DFT results

α-AlF3(11-20) slab, reaction Al* + 3 F* + HBr(g) → Al vacancy + AlF2Br(g) + HF(g) at a top Al atom (originally bonded to 5 F), periodic surface cell, 1.39 nm² in area by HSE06-D3(BJ)//r2SCAN+rVV10 (remark: r2SCAN+rVV10 missed its lab check on which materials etch) => overall reaction energy per removed atom 4.05 eV
NbAl3 (I4/mmm), Cl migration by the interstitial mechanism, at the highest saddle for diffusion in three dimensions, Cl next to 3 Al and 2 Nb, host Al displaced off the lattice sites by r²SCAN => Bader charge on Cl -1.37 e, V_Bader(Cl) 17.2 Å3
hydroxylated β-Ga2O3(010) with surface densities of 5.8 nm⁻² terminal OH and 5.8 nm⁻² bridging OH, etch step *Ga + *OH + HF(g) + HF(g) → *Ga-F + HF(g) + H2O(g) (HF turning OH into H2O, with a second HF as the proton's relay), simulation box with 1.37 nm² in-plane area by rev-vdW-DF2//r2SCAN+rVV10 (remark: not checked against measurements; a higher saddle may lie on the way; the saddle covers only a later part of the step; the saddle covers only part of the step) => backward barrier from the surface-bound products 0.38 eV
monoclinic zirconia, Tc substituting for Zr (Tc_{Zr}), overall spin moment 2 μB when the defect charge is -3, 1 μB when it is -4, metastable arrangement when it is -3 by HSE (remark: one charge is never the lowest (negative U); such energies were too low in their lab check) => vertical photoionisation energy for electron release from charge state -4 1.95 eV
amorphous Ga-Zn oxide (Ga:Zn = 5:1), H atom (neighbours Ga at 1.55 Å (which has 3 O), Zn at 2.23 Å (4 O); nearest O at 2.40 and 2.64 Å) at an O vacancy holding one H (charge -1; as H on metal; the missing O was bonded to 3 Ga and 1 Zn; nearest metals Ga at 1.6 Å, Ga at 1.7 Å, Ga at 2.3 Å, Zn at 2.6 Å and Ga at 3.4 Å) by r²SCAN (remark: such values missed their lab check, which had only other elements; a learned potential made the glass; metals trap two of the electrons) => NQCC C_Q for ²H 0.085 MHz, electric field gradient asymmetry parameter 0.06
Si-Si bond of SiHF-Si on an edge of an H-terminated ten-atom silicon cluster (a (100) surface model), oxidized by H2O2 in the presence of NH3 in water, stepwise oxidation mechanism, with 3 additional explicit waters, etchant as a preformed complex at 1 M by LC-ωPBE-D3(BJ)/SMD//B3LYP-D4 (remark: this method missed its lab check; the change with temperature is unreliable) => log10(k_Eyring/s⁻¹) per bond at 80 °C with 1 mol/L pre-associated etchant 5.0
rock-salt magnesium oxide, N–Na defect pair (N_{O}–Na_{Mg}), charge 0, spin 1, about C2v symmetry, nucleus: Na with 5 O at 2.15 to 2.22 Å and 1 N at 2.24 Å, part of the defect, 2.24 Å from the atom with the most spin by HSE (remark: the isotropic part lacks core polarization) => ²³Na A-tensor eigenvalue with the smallest absolute value -2.76 MHz, principal ²³Na hyperfine coupling constant (intermediate in magnitude) -2.81 MHz, largest-magnitude principal value of the ²³Na hyperfine tensor 11.2 MHz
TiF4 on Al-terminated Al3Ti(110) with 15.0 F atoms per nm² preadsorbed, slab area 1.4 × 10⁻¹⁴ cm² per cell by r2SCAN+rVV10//rev-vdW-DF2 (remark: the same calculation in rev-vdW-DF2 missed its lab check on clean surfaces; the surface itself rearranges; an adsorbed state may be short-lived; the layer has a lower arrangement that the search missed; may include a further rebuilding of the surface) => ΔE_ads (negative for stable adsorption) -0.47 eV